Computed values

When a surface F atom (bonded to Zr of the adsorbate; 0.4 Å above the adsorbate-free surface's top heavy atom) beside reacted Zr(NMe2)4 (split into C6H18FN3Zr (with F from the slab, on O and Si) and C2H6N (on Si)) on α-cristobalite SiO2(101) surface with 4.9 F atoms per nm² (adsorbed at a surface density of 0.61 × 10¹⁴ per cm²) is calculated with r²SCAN ΔSCF on r²SCAN+rVV10 geometries (remark: its lab check passed, but had no case like this; other products may be lower), the F 1s core ionization energy (relative to the vacuum level of the surface with no adsorbate, calibrated using one experimental peak) is 690.68 eV.
We ran r²SCAN ΔSCF on r²SCAN+rVV10 geometries on an F atom (bonded to Si of the surface) of reacted WF6 (split into F5W (on N) and F (on Si)) on non-crystalline Si3N4 with 4.3 F and 4.3 NH terminations per nm² (adsorbed at a surface density of 0.86 × 10¹⁴ per cm²) (remark: its lab check passed, but had no case like this; one small patch, and a learned potential made the glass; the surface is metastable, as it has a lower form; other products may be lower) and found that its F 1s core ionization energy (relative to the vacuum level of the surface with no adsorbate, calibrated using one experimental peak) is 691.19 eV.
We ran r²SCAN ΔSCF on r²SCAN+rVV10 geometries on an F atom (bonded to Hf of the surface) of reacted F2 (split into 2 × F (on Hf)) on bare monoclinic HfO2(001) (coverage 0.95 per nm²) (remark: its lab check passed, but had no case like this; the surface is metastable, as it has a lower form; other products may be lower) and found that its F 1s core ionization energy (relative to the vacuum level of the surface with no adsorbate, calibrated using one experimental peak) is 689.92 eV.
We ran r²SCAN ΔSCF on r²SCAN+rVV10 geometries on an F atom (bonded to 2 Zn of the surface) of reacted ClF3 (split into ClF2 (on O and Zn) and F (on Zn)) on bare wurtzite ZnO(10-10) (coverage 0.75 per nm²) (remark: its lab check passed, but had no case like this; other products may be lower) and found that its F 1s core ionization energy (relative to the vacuum level of the surface with no adsorbate, calibrated using one experimental peak) is 688.86 eV.
When an F atom (in F4W; bonded to W; F-W 1.84 Å; one of 2 alike) of the adsorbed product of the step WF5* → WF4* + F* (earlier: WF6 dissociates at its bond to F) on bare Ge(100) p(2×2) surface with tilted dimers (adsorbed at a surface density of 0.78 × 10¹⁴ per cm²) is calculated with r²SCAN ΔSCF on r²SCAN+rVV10 geometries (remark: its lab check passed, but had no case like this; the product may have lower forms; less sure, as electrons probably drifted into a level that the hole pulls down), the F 1s core ionization energy (relative to the vacuum level of the surface with no adsorbate, calibrated using one experimental peak) is 689.51 eV.
When an F atom (bonded to Si of the surface) of reacted NF3 (split into F2N (on Ge) and F (on Si)) on Si0.5Ge0.5(100), with OH on each dimer's Si and H on its Ge, on alternate sides of the row (coverage 0.82 per nm²) is calculated with HSE06 ΔSCF on r²SCAN+rVV10 geometries (remark: one random arrangement of the alloy; other products may be lower), the F 1s core ionization energy (relative to the vacuum level of the surface with no adsorbate, calibrated using one experimental peak) is 690.01 eV.
When a surface F atom (bonded to Al; accepting an H bond from N; 0.1 Å below the adsorbate-free surface's top heavy atom; F-Al 1.68 Å) beside intact adsorbed NH3 on AlN(0001) surface with three F atoms per four surface Al atoms (adsorbed at a surface density of 1.00 × 10¹⁴ per cm²) is calculated with r²SCAN ΔSCF on r²SCAN+rVV10 geometries (remark: its lab check passed, but had no case like this; the slab has an unscreened polarization field; the slab's own field lowers the top's lines by roughly 0.55 eV against the substrate's; a bond of the surface opens), the F 1s core ionization energy (relative to the vacuum level of the surface with no adsorbate, calibrated using one experimental peak) is 690.99 eV.
When an F atom (in C4F5; bonded to C; F-C 1.30 Å) of reacted hexafluorobutadiene (split into F (on Ga) and C4F5 (on Ga and O)) on bare β-Ga2O3(010) (coverage 0.73 per nm²) is calculated with PBEsol ΔSCF on r²SCAN+rVV10 geometries (remark: its lab check passed, but had no case like this; the surface is metastable, as it has a lower form; other products may be lower), the F 1s core ionization energy (relative to the vacuum level of the surface with no adsorbate, calibrated using one experimental peak) is 693.24 eV.
We ran PBEsol ΔSCF on r²SCAN+rVV10 geometries on an F atom (in F3S; bonded to S, and to Zr of the surface; F-S 1.86 Å, F-surface Zr 2.29 Å) of reacted SF4 (split into F3S (on O and Zr) and F (on Zr)) on bare monoclinic ZrO2(-111) (coverage 0.75 per nm²) (remark: its lab check passed, but had no case like this; other products may be lower) and found that its F 1s core ionization energy (relative to the vacuum level of the surface with no adsorbate, calibrated using one experimental peak) is 690.47 eV.